Computed values

compound & symmetry & method & result \\
\hline
hexagonal iridium monoboride & P-6m2 & r2SCAN & N(E) within ~0.2 eV of EF 0.379 states/eV per atom; mean Fermi velocity ⟨vF⟩ 4.630 10⁵ m/s; unscreened plasma energy averaged over polarisation directions 5.176 eV; free-carrier plasma energy in the ab plane 5.696 eV; Drude plasma energy ħω_p along the c axis 3.934 eV; directionally averaged resistivity–mean free path product 11.11 10⁻¹⁶ Ω m² \\
orthorhombic TiAu5 intermetallic & Cmmm & HISS & N(E) within ~0.2 eV of EF 0.292 states/eV per atom; spin polarization near the Fermi level 3.04 %; largest local magnetic moment (spin contribution) 1.004 μB \\